Calculations on BaZn2Bi2 [P-3m1] with PET-OMAD-S (machine-learned potential) (remark: doubtful: the cell is unstable against strain in DFT) yield an elastic stiffness c11 of 62.24 GPa, an elastic stiffness c12 of 21.00 GPa, an elastic stiffness c13 of 31.27 GPa, an elastic stiffness c33 of 47.49 GPa and an elastic stiffness c44 of -6.39 GPa.

With PET-OMat-S (machine-learned potential), we obtain for Ag2NiAl4 intermetallic [R-3m, no. 166] an elastic stiffness c11 of 132.2 GPa, an elastic stiffness c12 of 103.6 GPa, an elastic stiffness c13 of 70.21 GPa, an elastic stiffness c33 of 160.1 GPa and an elastic stiffness c44 of 15.46 GPa.

With PET-MAD-S 1.6 (machine-learned potential), we obtain for Ag3Ga2 [P-3m1] an elastic stiffness c11 of 79.37 GPa, an elastic stiffness c12 of 70.66 GPa, an elastic stiffness c13 of 56.33 GPa, an elastic stiffness c33 of 149.7 GPa and an elastic stiffness c44 of -0.68 GPa.

Calculations on In4NPAs2 [P-4m2] with GFN1-xTB (tight binding) yield an elastic stiffness c11 of 92.95 GPa, an elastic stiffness c12 of 43.38 GPa, an elastic stiffness c13 of 49.24 GPa, an elastic stiffness c33 of 73.06 GPa and an elastic stiffness c44 of -8.54 GPa.